compound & space group & functional & colour CIELAB (L*) & colour CIELAB (a*) & colour CIELAB (b*) & colour CIELAB (C*) \\
\hline
Mg2TiCo5B2 & P4/mbm & DFT (r2SCAN) & 78 & -2 & 6 & 6 \\
Y2Pd3AuSi4 & P-4m2 & DFT (r2SCAN) & 74 & 4 & 8 & 9 \\
Hf$_2$PdSb$_3$ & P-4m2, No. 115 & DFT (r2SCAN) & 75 & 5 & 6 & 8 \\
LaY$_3$Ag$_4$ & P4/mmm, No. 123 & DFT (r2SCAN) & 71 & 11 & -1 & 11 \\
Ca2CuIn6Sn2 & P4/mmm & DFT (r2SCAN) & 90 & -1 & 0.00 & 1 \\
LaPtAgSn$_2$ & P4/nmm, No. 129 & DFT (r2SCAN) & 75 & 0.00 & 3 & 3 \\
CaYAu$_2$In$_4$ & Amm2, No. 38 & DFT (r2SCAN) & 82 & 0.00 & 0.00 & 0.00 \\
Ba$_4$PdPtCl$_2$ & P2/m, No. 10 & r2SCAN+rVV10 & 54 & 4 & -1 & 4 \\
YPtSi$_3$ & I4mm, No. 107 & DFT (r2SCAN) & 79 & 2 & -2 & 3 \\
HfZrTi & P-6m2, No. 187 & DFT (r2SCAN) & 81 & -2 & 2 & 3 \\
LaNi$_3$Sn$_2$ & P-62m, No. 189 & DFT (r2SCAN) & 75 & 1 & 5 & 5 \\
PdSn & Pnma & DFT (r2SCAN) & 82 & 0.00 & 1 & 1 \\
Ca$_2$NiAu & Amm2, No. 38 & DFT (r2SCAN) & 79 & 0.00 & 1 & 1 \\
Mg2RhGe2 & C2/m & DFT (r2SCAN) & 75 & 4 & -1 & 4 \\
Y2TiRh5B2 & P4/mbm & DFT (r2SCAN) & 74 & 1 & -1 & 1 \\
Mg$_2$Ni$_2$Al & Immm, No. 71 & DFT (r2SCAN) & 80 & 1 & 4 & 4 \\